Mg3BN3 [P4/mmm]
functional: PBEsol
remark: without LO-TO splitting
highest zone-center phonon: 1740 cm⁻¹